We ran r2SCAN+rVV10 on InYS3 [P2_1/m, monoclinic] (evaluated at temperature T = 300 K) and found that its frequency below which phonons contribute 50% of κ_L is 29 cm⁻¹ and its frequency below which phonons contribute 90% of κ_L is 128 cm⁻¹. When In4Bi2S9 [P2_1/m, monoclinic] is calculated with r2SCAN + SOC, the intrinsic carrier concentration n_i at T = 900 K is 6.7e+15 cm⁻³.